{"formula": "MgZrIrIn", "sg": "F-43m", "xc": "optB86b-vdW", "B_0 [GPa]": 137}
{"formula": "Pt₄Cu₃Al", "sg": "I4/mmm", "case": "(001) plane strained biaxially by +1%", "xc": "MACE-MPA-0 (machine-learned potential)", "elastic strain energy [meV/atom]": 1.102, "average of the two in-plane principal stresses (tension taken as positive) [GPa]": 1.224}